Simulation summary

At the ωB97X-D3(BJ) level, gaseous Mo(CNMe)⁻ (quartet, anion of: (methyl isocyanide)molybdenum) shows a Hirshfeld charge on the Mo atom of -0.48 e, a Hirshfeld charge on the methyl isocyanide ligand of -0.52 e, a Hirshfeld spin population on the Mo atom of 3.14 and a Hirshfeld spin population on the methyl isocyanide ligand of -0.14.

According to r2SCAN meta-GGA, HfO2 in the polar orthorhombic Pca2_1 structure with Y replacing 6.25% and Sc replacing 6.25% of the cations, charge-balanced by vacancies on 3.12% of the O sites (zero stress, single Hf28Y2Sc2O62 SQS, homogeneous polarization switching via Pbcm, O ions crossing the cation planes) (remark: the same calculation in r2SCAN+rVV10 missed its lab check; real films switch at far lower fields) has an intrinsic coercive field from the path's steepest slope (forward) of 21.2 MV/cm and an intrinsic coercive field from the path's steepest slope (backward) of 23.2 MV/cm.

At the ωB97M-V/SMD//B3LYP-D4 with no outer waters level, aqueous [Au(NO3)(H2O)3]²⁺ (square planar, singlet, ligand bound by 1 O; ligand, in any protonation state: nitrate) shows a Wiberg bond order from Au to the ligand's O of 0.51, a lowest Wiberg bond order from Au to water of 0.35 and a highest Wiberg bond order from Au to water of 0.39.

According to harmonic transition-state theory on RPBE//rev-vdW-DF2, the fragmentation of adsorbed SiH3Cl into adsorbed SiH2Cl and one hydrogen adatom on the Si-terminated (112) face of tetragonal MoSi2 with silicon predeposited at an areal density of 16.9 atoms/nm² (simulation cell of 1.24 nm² in the surface plane) (remark: the layer has a lower arrangement that the search missed; the surface itself rearranges; counts from the reactant's rearranged layer) has a log10 of the reaction probability per collision from the gas (300 °C) of -8.7.

According to HSE06 hybrid DFT, a F(O) center in baddeleyite-type HfO2 (substitutional on Wyckoff letter e (multiplicity 4), CN(Hf) = 3, CN(O) = 1, overall mean neighbour distance 2.19 Å) (remark: a charge may not be stable; this method missed its lab check on levels) has an emission width at 300 K (hole capture at charge 0) of 0.65 eV.

At the DFT (PBEsol) level, vacancy-compensated Sc-doped Pca2₁ Hf0.5Zr0.5O2, Sc on 6.25% of cation sites and vacancies on 1.56% of O sites (lattice-matched to the polar phase's (111) plane under 0% biaxial strain, own minimum-energy orientation, cation disorder from a single Hf15Zr15Sc2O63 SQS) (remark: not checked against measurements) shows an energy relative to the polar Pca21 film of -0.2 meV per formula unit.

At the r2SCAN on r2SCAN+rVV10 geometries level, an isolated TiO2(101) slab of 4 cation layers cleaved from bulk anatase (I41/amd) (2×1 lateral supercell (A = 39 Å²), top and bottom surfaces each carrying 2 H2O) (remark: not checked against measurements; these methods wrongly put other TiO2 phases below rutile) shows an energy relative to the bulk rutile (P42/mnm) phase and free H2O at 0 K of -57.6 meV per cation and an energy of the crystal that it was cut from relative to the bulk rutile (P42/mnm) phase of -42.5 meV per cation.

According to DFT (PBEsol), wurtzite-structure Al0.75Sc0.25N with 16.7% of its cation sites occupied by Ga ((0001) film, εxx = εyy = -1%, single SQS cell (Al28Sc12Ga8N48), lowest unconstrained switching pathway found, 48 f.u. switched) (remark: not checked against measurements) has a switching barrier of 84.1 meV per formula unit.

According to r2SCAN meta-GGA, Sn-substituted Pca2₁ ZrO2, 3.12% of cation sites (unstressed, one Zr31SnO64 special quasi-random structure, single-domain, long axis labelled 1, positive 3 along the polarization relative to the fluorite parent phase) (remark: not checked against measurements) has a piezoelectric constant e33 of -1.72 C/m², a piezoelectric constant e31 of -2.39 C/m², a piezoelectric constant e32 of -2.07 C/m², a piezoelectric constant e15 of -0.37 C/m² and a piezoelectric constant e24 of 0.67 C/m².

According to LAK + Landauer transport, B solutes at the symmetric Σ3 (111)[1-10] tilt boundary in bcc W (interstitial segregant, 5.75 atoms/nm² of boundary) (remark: the same calculation in r2SCAN missed its lab check on pure metals' clean boundaries; may not be converged) has a specific resistance added to the clean boundary's of 0.48 fΩ m², a specific resistance of 2.15 fΩ m², a mean electron reflection probability of 61.3 % and a Landauer conductance per area of 0.2851 ×10¹⁵ S/m².

According to r2SCAN meta-GGA, a Vac(Zr) center in ordered Hf0.5Zr0.5O2 in Pc (polar o-phase, (001) planes stacked Hf/Zr/Hf/Zr, q = -4) (remark: such values missed their lab check, which had only other elements) has an initial-state Zr 3d binding-energy shift from the perfect crystal (mean over 2 atoms 3.5 Å from the defect's centre) of -0.79 eV and an initial-state Zr 3d binding-energy shift from the perfect crystal (one atom 3.7 Å from the defect's centre) of -0.86 eV.

At the CCSD(T)//ωB97X-D3(BJ) level, the gas-phase dissociative electron attachment e⁻ + nBu → CH3CH2CH2CH⁻ + H (parent molecule: butyl radical) (remark: not checked against measurements) shows a thermochemical threshold energy at 0 K of 4.00 eV.